ferroelectric orthorhombic (Pca2_1) Hf0.5Zr0.5O2(111) sandwiched between short-circuited Pt(111) electrodes (6 cation planes thick, ordered alloy, fcc Pt strained to fit the film, abrupt single-domain model, polarization counted from cubic fluorite, with 1/2 O removed and 1/2 N added for each outermost cation at its top interface, polarized toward the top interface) was studied in PBEsol with a finer k-mesh on r²SCAN+rVV10 geometries (remark: not checked against measurements; an electrode reconstructed; an energy is sensitive to the k-mesh; an electrode reconstructed in the reference capacitor; includes any change in the interface's reconstruction), where its energy change from the stoichiometric interface (relative to O2 and N2 at 0 K, uncorrected) equals 3.14 eV per O replaced.

the TiN/o-ZrO2/TiN stack in short circuit ((001)-oriented Pca2_1 film, Ti-terminated (111) electrodes) (8 cation planes thick, rock-salt TiN strained to fit the film, abrupt single-domain model, polarization counted from cubic fluorite, with 1/2 O removed and 1/2 F added for each outermost cation at its top interface, polarized toward the top interface) was studied in PBEsol with a finer k-mesh on r²SCAN+rVV10 geometries (remark: not checked against measurements; includes any change in the interface's reconstruction), where its energy change from the stoichiometric interface (relative to O2 and F2 at 0 K, uncorrected) equals 0.58 eV per O replaced.